Computed values

Q: What does r2SCAN+rVV10 give for a free-standing (001) film of 2 cation layers cut from tetragonal (P42/nmc) ZrO2 (indexed on a 3.6 × 3.6 × 5.2 Å cell, with 2 H2O taken up on each face per 26 Å² cell) (remark: this method missed its lab check; the film left that phase as it relaxed, and what it became depends on the search)?
A: The energy change from the bare film (per H2O taken up, negative if favorable) is -1.384 eV.

Task: estimate the r2SCAN+rVV10 result for a freestanding HfO2 membrane with (110) faces and 6 cation layers, derived from the tetragonal P42/nmc polymorph (indexed with a = 3.6 Å, b = 3.6 Å, c = 5.2 Å, coverage of 2 NH3 per 26 Å² on each surface) (remark: not checked against measurements; the film left that phase as it relaxed, and what it became depends on the search; the phase may yet survive in DFT; the bare film was held to its symmetry).
Answer: energy change from the bare film (per NH3 taken up, negative if favorable) -1.549 eV

Task: estimate the PBEsol on r2SCAN+rVV10 geometries result for a free-standing (112) film of 8 cation layers cut from tetragonal (P42/nmc) Hf0.5Zr0.5O2 (indexed on a 3.6 × 3.6 × 5.2 Å cell, Hf and Zr in alternate planes, with 2 H2O taken up on each face per 37 Å² cell) (remark: the same calculation in r2SCAN+rVV10 missed its lab check; it may have no barrier to the lower form; rough, as the bare film leaves this phase; only metastable).
Answer: energy change from the bare film (per H2O taken up, negative if favorable) -1.478 eV